First-principles data

NiSrO₃ (P6₃mc, #186) | PET-OMat-S (machine-learned potential) | lowest zone-centre optic mode frequency (negative when imaginary) 79.49 cm-1
hexagonal close-packed Pd | BLYP | lowest zone-centre optic mode frequency (negative when imaginary) 48.00 cm-1
hexagonal VB₂ | WC | lowest zone-centre optic mode frequency (negative when imaginary) 478.4 cm-1
BiTi₂Hf₂Sb (I4mm, #107) | r2SCAN | lowest zone-centre optic mode frequency (negative when imaginary) 56.76 cm-1
ZnMgCo₄Zr₂ (Amm2, #38) | PET-OMat-S (machine-learned potential) | lowest zone-centre optic mode frequency (negative when imaginary) 122.6 cm-1
C₂H₈Cl₂N₄S₂Zn (P-1, #2) | MACE-MPA-0+D3(BJ) (machine-learned potential) | lowest zone-centre optic mode frequency (negative when imaginary) 34.25 cm-1
HfZrTi2Cr2Ru2 (P-4m2) | PBEsol | lowest zone-centre optic mode frequency (negative when imaginary) 107.0 cm-1
Ga₃NiCo₂ (P4/mmm, #123) | MACE-MPA-0 (machine-learned potential) (remark: doubtful: it relaxed to a cell whose proportions differ from the given one's by over 8%) | lowest zone-centre optic mode frequency (negative when imaginary) 106.4 cm-1
PdAuAl2 (P-3m1) | MACE-MPA-0 (machine-learned potential) | lowest zone-centre optic mode frequency (negative when imaginary) 83.94 cm-1
K2TaSBr5 (I4mm) | PET-OMAD-S (machine-learned potential) | lowest zone-centre optic mode frequency (negative when imaginary) -26.53 cm-1
AlSrB₂O₆ (R-3, #148) | MACE-MPA-0 (machine-learned potential) | lowest zone-centre optic mode frequency (negative when imaginary) 100.0 cm-1
MnMoTa₂ (Fm-3m, #225) | MACE-MPA-0 (machine-learned potential) | lowest zone-centre optic mode frequency (negative when imaginary) 149.5 cm-1
GaBiO₃ (R-3c, #167) | PBEsol | lowest zone-centre optic mode frequency (negative when imaginary) -142.5 cm-1
In2PbCl2Br2 (C2/m) | rVV10 | lowest zone-centre optic mode frequency (negative when imaginary) 23.55 cm-1
Zn₂Hg₄SeTe₅ (Cm, #8) | PET-MAD-S 1.6 (machine-learned potential) | lowest zone-centre optic mode frequency (negative when imaginary) 19.61 cm-1
Ta₃TiC₂Pb₂ (P3m1, #156) | PBEsol | lowest zone-centre optic mode frequency (negative when imaginary) 49.76 cm-1
Zr2TaC2 (C2/c) | PET-OMat-S (machine-learned potential) | lowest zone-centre optic mode frequency (negative when imaginary) 124.8 cm-1
PtCo₄W (F-43m, #216) | PBEsol | lowest zone-centre optic mode frequency (negative when imaginary) 82.32 cm-1
NiAg₇ (C2/m, #12) | EAM (force field) | lowest zone-centre optic mode frequency (negative when imaginary) 57.15 cm-1
ZnMg₂CdTe₄ (Pmm2, #25) | PBEsol | lowest zone-centre optic mode frequency (negative when imaginary) 34.08 cm-1 | ε∞ (isotropic average) 7.098 | orientationally averaged refractive index in the long-wavelength limit 2.664
C₁₈H₁₅ClF₃NO (P1, #1) | SevenNet-l3i5+D3(BJ) (machine-learned potential) | lowest zone-centre optic mode frequency (negative when imaginary) 37.10 cm-1
Rh₂Cr (Pnma, #62) | PBEsol | lowest zone-centre optic mode frequency (negative when imaginary) 114.7 cm-1
InAl₃La₄ (C2/m, #12) | PBEsol | lowest zone-centre optic mode frequency (negative when imaginary) 59.63 cm-1
Sc₄Ca₃O₉ (R3, #146) | SevenNet-0+D3(BJ) (machine-learned potential) | lowest zone-centre optic mode frequency (negative when imaginary) 125.0 cm-1